Calculated properties

Crystal, Space group, Case, Theory, Remark, Result
(100) Sc2SiTe surface, "I41/amd, no. 141", -, r2SCAN+rVV10, -, work function 4.2 eV
(011) MgZn2As2O8 surface, "P21/c, no. 14", -, r2SCAN, -, ionization energy 7.7 eV
Cd4TeSe3, Pmm2, C on Te's site, "the study of a defect (r2SCAN+rVV10, along one configuration coordinate)", -, "width of the defect's emission band at half its height, at 300 K 0.30 eV; defect's Huang-Rhys factor 18.0"
Ni3Pt7, C2/m, (310) surface, r2SCAN, -, surface energy 1.8 J/m2
(110) Ga3TcN20O56 surface, "I-4, no. 82", -, r2SCAN+rVV10, -, surface energy 0.2 J/m2
CuAu-ordered GaInSb2, -, -, r2SCANh, -, formation energy -0.3 eV/atom
Hg3SeS2, "C2, no. 5", -, r2SCAN+rVV10, -, net magnetic moment 0.0 μB/atom
Li-Ni-Ga compound Li3NiGa, "R3m, no. 160", -, r2SCAN, -, volume 14 Å³/atom
Bi7Ta3O18 (bismuth tantalum oxide), "P1, no. 1", Be in an interstitial position, "the study of a defect (r2SCAN, against HSE06's band edges)", -, "defect's formation energy in mid-gap, under the growth that favours it 1.11 eV; interstitial's formation energy in mid-gap, from its element -2.69 eV"
Ba4Zr3O10 (barium zirconium oxide), "I4/mmm, no. 139", (001) slab, band alignment in G0W0 (on r2SCAN's bands), -, ionisation energy by G0W0 5.23 eV; electron affinity by G0W0 at the most stable face -0.01 eV
Ti11O14, C2/m, (10-1) surface, r2SCAN, -, work function 2.4 eV
LiBeN, P21/c, interstitial H, the study of a defect in HSE06 (with r2SCAN+rVV10's lattice and size correction), -, "defect's acceptor level by HSE06, above the valence-band top 2.38 eV; defect's deepest level by HSE06, from the nearer band edge 1.53 eV; interstitial hydrogen's donor level below the conduction-band bottom, by HSE06 1.53 eV; formation energy of interstitial H⁺ at the valence-band top, from H2 gas, by HSE06 -0.64 eV"
MgTiF6 (magnesium titanium fluoride), "R-3, no. 148", -, r2SCAN, -, volume 13 Å³/atom
VCu3Te3Se, "R3m, no. 160", -, r2SCAN+rVV10, -, density 6.05 g/cm³; energy above competing phases 2 meV/atom; cohesive energy 3.77 eV/atom
Rb3BP2, "C2/c, no. 15", -, r2SCAN+rVV10, -, calculated band gap 2.0 eV
Pb4SeBr6, "Cm, no. 8", -, r2SCAN+rVV10, -, net magnetic moment 0.0 μB/atom
Sr-Cu-Al compound Sr2Cu5Al5, "Cmmm, no. 65", slab: large, r2SCAN, −0.81 eV on another face, adsorption energy of H by r2SCAN -0.544 eV
CaSiO3, P212121, (001) surface, r2SCAN, -, semilocal electron affinity 1.04 eV; semilocal ionisation energy 6.65 eV
GaAl3N4 (gallium aluminum nitride), "Pm, no. 6", -, "a calculation of effective masses (r2SCAN on HSE06's structure, without spin-orbit coupling)", -, holes' distance to the next band at their edge 0.01 eV
Mg5SeS4, I4/mmm, -, DD-RSH-CAM with spin-orbit coupling, -, calculated band gap 4.0 eV
cubic ZrBaO3, "Pm-3m, no. 221", -, a fit to the RPA's screening (on r2SCAN's bands), -, inverse range of the screening 1.42 Å⁻¹
(100) Cu4SiP8 surface, "I41/a, no. 88", -, r2SCAN+rVV10, -, surface energy 1.0 J/m2
Tl2ThSe3 (thallium thorium selenide), "P21/m, no. 11", (001) slab, r2SCAN+rVV10, -, surface energy 0.2 J/m2
TiPt3C32S16F48, "P-1, no. 2", -, r2SCAN+D4, -, formation energy -1.1 eV/atom